formula; symmetry; case; theory; result
AgYTe2; P3m1, No. 156; -; DD-RSH-CAM with spin-orbit coupling; calculated energy gap 1.59 eV
Hf3Zr2C2; P21/m; -; r²SCAN; "charge-current spin polarization Pj (majority spin positive) 0.00 %; ωp,min over all directions 1.22 eV; plasma frequency maximized over polarization directions 3.07 eV; bulk resistivity times mean free path, ρ0λ 28.4 10⁻¹⁶ Ω m²; best-axis ρλ product 18.2 10⁻¹⁶ Ω m²; ρλ along the worst axis 89.8 10⁻¹⁶ Ω m²"
MgAuSb; F-43m; -; r2SCAN+rVV10; ΔEf -0.46 eV per atom
Al12BaO19; P6_3mc, No. 186; -; HSE; calculated energy gap 6.72 eV
FeCo2Ge; Fm-3m, No. 225; -; a learned potential, at 300 K with vibrations, on a structure that the potential relaxed and DFT didn't; V(300 K) from an ML potential including phonons 11.68 Å3/atom
HfOS; R-3m, No. 166; -; r2SCAN+rVV10; atomic volume 16.5 Å3/atom
Pd3La2Si5; Ibam, No. 72; -; r²SCAN; net magnetization 0.00 Bohr magnetons per atom
delafossite CoAgO2; R-3m, No. 166; temperature: 300; r2SCAN+U; "maximum directional κL at 300 K from the r2SCAN+U phonon Boltzmann transport equation 97.71 W m-1 K-1; average κL at 300 K without isotope scattering (r2SCAN+U, phonon BTE) 80.41 W m-1 K-1; four-phonon scattering fraction for heat-carrying modes at 300 K from the Boltzmann transport equation with r2SCAN+U 9.9 %; MFP above which phonons contribute half of κL at 300 K from the Boltzmann transport equation with r²SCAN+U 101.6 nm; κph,a (300 K, r2SCAN+U BTE) 97.71 W m-1 K-1; r2SCAN+U phonon thermal conductivity in the b direction at 300 K from the Boltzmann transport equation 97.71 W m-1 K-1"